aminated m-HfO2(001) with 3.8 bridging NH2/nm² and 3.8 bridging OH/nm², Sn atom (in C8H25N4Sn; bonded to 4 N, and to N of the surface) of reacted Sn(NMe2)4 (turned into C8H25N4Sn (with H from the slab, on Hf and N)), coverage 0.95 per nm² / r2SCAN ΔSCF on r2SCAN+rVV10 geometries (remark: not checked against measurements; the surface is metastable, as it has a lower form; other products may be lower) / Sn 3d5/2 CLS relative to Sn with 4 N neighbors in gaseous Sn(N(CH3)2)4 -0.82 eV / initial-state part of the Sn 3d5/2 shift (relative to Sn bonded to 4 N in gaseous Sn(NMe2)4) 0.17 eV / final-state (screening) part of the Sn 3d5/2 shift (relative to Sn bonded to 4 N in gaseous Sn(NMe2)4) -0.99 eV